Calculations on CaAlBr6 [Fm-3m] with r2SCAN yield a formation energy of -1.39 eV per atom.

Calculations on Mg3Cu4In [I4/mmm] with PET-OMat-S (machine-learned potential) yield a formation energy of -0.09 eV per atom.

Calculations on Na2La2SbCl5 [I4/mmm] with rev-vdW-DF2 yield a formation energy of -1.83 eV per atom.

Calculations on ordered NaLiSe0.5Te0.5 [P4mm] with r2SCAN yield a formation energy of -1.27 eV per atom.

Calculations on Pb2Hg2SSe3 [P3m1] with r2SCAN yield a formation energy of -0.31 eV per atom.

With r2SCAN, we obtain for ScPb2TaO6 [P4/mbm] a formation energy of -2.61 eV per atom.

With HSE06, we obtain for CdSbP [C2] (remark: doubtful: it includes the strain energy of another functional's geometry) a formation energy of -0.06 eV per atom.

With vdW-DF-C09, we obtain for Ta4Ru2NiAl9 [P4mm] (remark: doubtful: it includes the strain energy of another functional's geometry) a formation energy of -0.22 eV per atom.

With r2SCAN+D3(BJ)-ATM, we obtain for CaMg5AlGa [C2/c] a formation energy of -0.12 eV per atom.

With HSE06, we obtain for HfTi5Sn2O [Cm] (remark: doubtful: it includes the strain energy of another functional's geometry) a formation energy of -0.87 eV per atom.

Calculations on Ti2VPtN [P4/mmm] with r2SCAN yield a formation energy of -1.21 eV per atom.

With PBEsol, we obtain for CrSi2 [Fddd] a formation energy of -0.43 eV per atom. Measurements on CrSi2 (P6222) find a formation enthalpy of -23.1 kcal/mol (298 K).